DFT results

HISS+SOC gives a (11-20) slab of Zn5S2SeTe2 in R3m, No. 160 (8.1 Å thin film) a calculated lowest direct band-gap energy E_dir of 3.025 eV.
HISS gives a film, in (001) orientation, of Sr2Sn (approx. thickness 10 Å, Ba instead of the outermost Sr) a calculated lowest direct band-gap energy E_dir of 0.482 eV.
GW (G0W0 from r²SCAN) gives Sr5Se4Te in I4/m a calculated lowest direct band-gap energy E_dir of 3.789 eV.
HISS gives a (100) film of BeZn2Te3 (about 8 Å thick ({110} on the underlying cubic axes), with O for the outermost Te) a calculated lowest direct band-gap energy E_dir of 2.335 eV.
HSE06 gives a film, in (010) orientation, of K2NaGaAs2 (approx. thickness 7 Å, Rb instead of the outermost K) a calculated lowest direct band-gap energy E_dir of 1.036 eV.
WC predicts that InAl4PSb4 in I-4, No. 82 has a calculated lowest direct band-gap energy E_dir of 1.330 eV.
HSE06 gives Cd2Zn3S3Se2 in Imm2, No. 44 a calculated lowest direct band-gap energy E_dir of 2.134 eV.
LDA predicts that SnPS3 in R-3, No. 148 has a calculated lowest direct band-gap energy E_dir of 1.583 eV.
GLLB-SC predicts that Zr3S5Te in P31m has a calculated lowest direct band-gap energy E_dir of 1.932 eV.
HISS predicts that a (110) slab of Sr2RuH6 in Fm-3m, No. 225 (10.6 Å thin film) has a calculated lowest direct band-gap energy E_dir of 3.508 eV.
HSE06 predicts that Al2NP in Pmc21, No. 26 has a calculated lowest direct band-gap energy E_dir of 1.502 eV and a directional harmonic mean hole mass ⟨1/m_h*⟩⁻¹ of 0.436 m_e.
PBEsol gives TiNiGe half-Heusler a calculated lowest direct band-gap energy E_dir of 1.387 eV.
r2SCAN predicts that TiSiO4 in P21/c, No. 14 has a calculated lowest direct band-gap energy E_dir of 1.911 eV.
HSE06 gives a (110) slab of Sr2MgBi2 in Cmc21, No. 36 (9.4 Å thin film) a calculated lowest direct band-gap energy E_dir of 0.883 eV.
TASK gives WSi2O6 in C2/c, No. 15 a calculated lowest direct band-gap energy E_dir of 0.781 eV.
sX-LDA gives KZn4P3 in R-3m, No. 166 a calculated lowest direct band-gap energy E_dir of 1.089 eV.
LDA predicts that K2AuAgO4 in Amm2, No. 38 has a calculated lowest direct band-gap energy E_dir of 1.068 eV.
PBEsol predicts that SnGe2Se2Te in Cmc21, No. 36 has a calculated lowest direct band-gap energy E_dir of 0.333 eV.
HISS predicts that a (010) slab of Sc2Te3 in Immm, No. 71 (17.3 Å thin film) has a calculated lowest direct band-gap energy E_dir of 1.308 eV.
SCAN+rVV10 gives ZnSe in Pmmn a calculated lowest direct band-gap energy E_dir of 1.735 eV. As measured, ZnSe (F-43m) has a band gap of 2.58 eV (298 K).
vdW-DF-cx gives Sr2Cu2ZnO2S2 in I4/mmm a calculated lowest direct band-gap energy E_dir of 1.348 eV.
LDA predicts that GeTe in P212121, No. 19 has a calculated lowest direct band-gap energy E_dir of 0.686 eV.
HSE06 predicts that a film, in (101) orientation, of CaCl2 (ca. 14 Å thick) has a calculated lowest direct band-gap energy E_dir of 6.437 eV.
HSE12s predicts that TlCdF2Br in P4mm, No. 99 has a calculated lowest direct band-gap energy E_dir of 4.169 eV.